Computed values

Y5Si3C (P6_3/mcm, No. 193) by r²SCAN, for the best-conducting or the mean polarisation (remark: above a zero of ε1 at 0.74 eV that is too damped to count) => Epl of the lowest plasmon mode (best-conducting or average polarization) 14.55 eV
TlMgCa (P-62m, No. 189) by r²SCAN, for the best-conducting or the mean polarisation (remark: above a zero of ε1 at 1.29 eV that is too damped to count) => Epl of the lowest plasmon mode (best-conducting or average polarization) 10.58 eV
Ta4BTe8 (Pbam, No. 55) by r²SCAN+rVV10, for the best-conducting or the mean polarisation (remark: above a zero of ε1 at 0.64 eV that is too damped to count) => Epl of the lowest plasmon mode (best-conducting or average polarization) 19.48 eV
Pd3Ge4 (R-3m, No. 166), wavelength: 633, thickness: 10 by PBEsol, for the best-conducting or the mean polarisation => Epl of the lowest plasmon mode (best-conducting or average polarization) 16.20 eV